GGA-PBEsol gives Al4SrY (space group I-4m2, #119) a DOS within ~0.2 eV of E_F of 0.648 states/eV per atom, a G_Hill of 32.17 GPa, a Young's modulus (Voigt–Reuss–Hill average) of 81.50 GPa, a stiffness matrix element C11 of 77.65 GPa, a stiffness matrix element C12 of 49.86 GPa and a stiffness matrix element C13 of 35.83 GPa.